DFT results

Compound  Space group  Functional  Result
Sr<sub>2</sub>Pd<sub>6</sub>GeBi  No. 12  r2SCAN  N(E<sub>F</sub>) 0.42 per eV per atom
CuLaSe<sub>2</sub>  No. 14  r2SCAN  ratio of bulk to shear moduli (K/G) 1.91; longitudinal sound velocity 4.10 km s⁻¹; shear-wave speed c<sub>s</sub> 2.27 km s⁻¹; average sound velocity 2.53 km s⁻¹; Debye temperature (Θ<sub>D</sub>) 264 K; minimum phonon thermal conductivity 0.59 W/m·K
Mg<sub>2</sub>GdEu  No. 123  r2SCAN  interband part of Im ε(ω) at a photon energy of 3 eV 11; interband part of Im ε(ω) at a photon energy of 5 eV 3.4
K2MgCr2O8·2H2O  P-1  r2SCAN  stiffness coefficient c<sub>24</sub> 8.9 GPa; stiffness coefficient c<sub>25</sub> 0.4 GPa; stiffness coefficient c<sub>26</sub> 11.0 GPa; stiffness coefficient c<sub>34</sub> 6.0 GPa; stiffness coefficient c<sub>35</sub> -4.5 GPa; stiffness coefficient c<sub>36</sub> 2.3 GPa
Ba5Sr2Au2  P-3m1  r2SCAN  volume per atom 53 Å3/atom
HfK<sub>4</sub>O<sub>4</sub>  No. 2  r²SCAN shifted to the HSE06 gap  index of refraction at 16° to the b-axis for a wavelength of 589 nm 1.66; refractive index (589 nm, 27° from c) 1.66; n (λ = 589 nm, E at 23° to a) 1.67
V<sub>2</sub>ZrBaO<sub>8</sub>  No. 12  r2SCAN  conduction-band density-of-states effective mass 1.4 mₑ; N<sub>c</sub> at 300 K 4e+19 cm⁻³; energy of the next conduction band above the lowest one 0.38 eV; hole effective mass m<sub>h</sub>* 2.8 mₑ; hole density-of-states effective mass 4.2 mₑ; effective density of states in the valence band at 300 K 2.2e+20 cm⁻³
RhFe<sub>2</sub>Mn  No. 119  r2SCAN  volume-normalized absorption cross section of a small nanosphere in water (400–700 nm) 11 μm²/μm³; volume-normalized absorption cross section of a small nanosphere in water (700–1350 nm) 3.4 μm²/μm³